First-principles data

* MgWO4 in C2/c: r²SCAN+rVV10 electron mass within layers 1.9 m_e, electron density of states mass 2.3 m_e, effective density of conduction states at 300 K 8.8e+19 per cm³, distance to the next conduction band 0.41 eV, hole mass 2.2 m_e, hole mass within layers 1.5 m_e
* Pt2Al3 in P-3m1: r²SCAN interband ε2 (3 eV) 11, interband ε2 (5 eV) 7.8
* BaAu2AlGe in P4/nmm: r²SCAN mean interband ε2 from 800 to 2500 nm 25
* Rb2KCdBr5 in I4/mcm: HSE06 calculated band gap 4.1 eV
* Cs2RbFe(CN)6 in P2_1/c: r²SCAN mean Bader basin volume (Cs) 40.2 Å³, mean Bader basin volume (Rb) 28.0 Å³, mean Bader basin volume (Fe) 7.8 Å³, mean Bader basin volume (C) 11.2 Å³, mean Bader basin volume (N) 24.5 Å³
* SrTi2Pt2 in I4/mmm: r²SCAN energy of formation -0.8 eV per atom
* AlCrO4 in Cmmm: r²SCAN Curie temperature 115 K, mean field temperature 178 K, Curie Weiss temperature 178 K, magnon bandwidth 168 meV
* CaMg14ZnO16 in P4/mmm: r²SCAN elastic constant (C11) 300 GPa, elastic constant (C12) 96.9 GPa, elastic constant (C13) 94.2 GPa, elastic constant (C33) 292 GPa, elastic constant (C44) 140 GPa, elastic constant (C66) 142 GPa
* VWPt4 in P4/mmm: r²SCAN volume 15 Å³ per atom
* CuSO4·H2O in P-1: r²SCAN+rVV10 shifted to the HSE06 gap onset of direct absorption at 1 per μm 4.27 eV, calculated onset above band gap 0.03 eV, onset of direct absorption at 10 per μm 4.57 eV, direct absorption at 589 nm 0.00 per μm, efficiency of an ideal solar cell 0.5 μm thick by direct absorption 0.0 %
* CaNb3S6 in P6_322: r²SCAN nearest neighbours (Nb–S) 2.48 Å, nearest neighbours (Ca–S) 2.81 Å
* Ca2Pt3Cu in P6_3/mmc: r²SCAN interband ε2 (3 eV) 12, interband ε2 (5 eV) 4.9